| formula | space group | system | method | remark | VBM depth below vacuum [eV] | experimental value |
|---|---|---|---|---|---|---|
| AlB2N3 | P3m1 | (11-20) surface, 5.5 Å film | DFT-PBEsol | - | 5.3 | - |
| MgAl2H8 (magnesium alanate) | P-3m1 | two-dimensional (2D) nanosheet, 2 layers | DFT (LDA) | - | 7.6 | - |
| Hg2Cd2S3Se(11-20) slab | P3m1 | 8.5 Å film | DFT-PBE | - | 5.8 | - |
| ilmenite-type ZnTiO3 | R-3 | (0001) surface, 9.2 Å film | DFT-PBEsol | - | 6.5 | - |
| Sb2S3 (antimony trisulfide) | Pnma | two-dimensional (2D) nanosheet, 2 layers | DFT (LDA) | - | 5.6 | - |
| rh-indium oxide(0001) slab | - | 7.3 Å film | DFT-PBEsol | - | 6.8 | In2O3 (Ia-3): ionisation energy = 8.15 eV |
| Ge5STe4 | Cm | (010) surface, 8.3 Å film | DFT-PBE | - | 4.8 | - |
| Cd2MgSeTe2(010) slab | Cm | 9.0 Å film | DFT-PBE | - | 5.6 | - |
| 3C-silicon carbide(110) slab | F-43m | 6.2 Å film, hydrogen-capped | hybrid DFT (HSE06) | - | 5.8 | - |
| ordered GeS0.25Se0.75 | - | two-dimensional (2D) nanosheet | DFT-PBE | - | 4.2 | - |
| ordered Ga0.5Al0.5As(100) slab | Pmn2_1 | 6.1 Å film | DFT-PBE | - | 5.4 | - |
| ordered Ba0.5Sr0.5F2(100) slab | Pmn2_1 | 4.0 Å film | DFT-PBE | - | 7.8 | - |
| BiSbN2F2 | C2/c | two-dimensional (2D) nanosheet, 2 layers | B3LYP | - | 7.4 | - |
| Be2Na2O3(001) slab | P2_1/c | 12.3 Å film | HSE06@PBE | - | 6.0 | - |
| AlGa2P2Sb | - | (11-20)-cut slab, about 8 Å thick (on the ordered crystal's own axes) | TPSS | - | 5.0 | - |
| Rb2O (rubidium oxide) | R-3m | (10-11) slab, 18.2 Å film | DFT-PBEsol | - | 1.8 | - |
| Al2GaAs3(100) slab | I-4m2 | 4.1 Å film | HSE06@PBE | - | 5.9 | - |
| alpha-rhodium(III) oxide(0001) slab | - | 6.9 Å film | optB88-vdW | - | 5.1 | - |
| chalcopyrite CuGaSe2 | I-42d | (110) surface, 7.9 Å film | DFT-PBEsol | - | 5.2 | - |
| Ga4InAs3Sb2(010) slab | Cm | 8.4 Å film | DFT-PBEsol | - | 4.8 | - |
| AlBN2 | P3m1 | (11-20) surface, 4.3 Å film | DFT-PBE | - | 5.0 | - |
| YNbO4 (yttrium niobate) | P2_1 | (100) slab, 10.2 Å film | DFT-PBE | - | 6.8 | - |
| AlGaS3(001) slab | C2/m | 20.3 Å film | AM05 | - | 6.2 | - |
| wurtzite AlP | P63mc | (10-10) surface, 6.7 Å film | hybrid DFT (HSE06) | - | 6.3 | - |
| ZnGeN2 (zinc germanium nitride) | P3m1 | (11-20) slab, 4.8 Å film | DFT-PBEsol | - | 5.7 | - |
| InS (indium monosulfide) | P6_3/mmc | two-dimensional (2D) nanosheet, 1 layer | PBE+D3(BJ) | - | 6.4 | - |
| WSSe | P-3m1 | two-dimensional (2D) nanosheet, 1 layer | DFT-PBE | doubtful | 5.8 | - |
| Cd6Te5Se(10-10) slab | P31m | 6.9 Å film | DFT-PBE | - | 5.5 | - |
| In2NAs | P3m1 | (11-20) surface, 7.7 Å film | PBEsol+D3(BJ) | - | 4.9 | - |
| ordered Ge0.5Si0.5O2(001) slab | P2/c | 7.0 Å film | DFT-PBEsol | - | 7.0 | - |
| HAlO2 | Pa-3 | (001) surface, 9.5 Å film | DFT-PBEsol | - | 7.0 | - |
| ordered SnSe1.25S0.75 | Cm | two-dimensional (2D) nanosheet, 2 layers | vdW-DF2 | doubtful | 6.3 | - |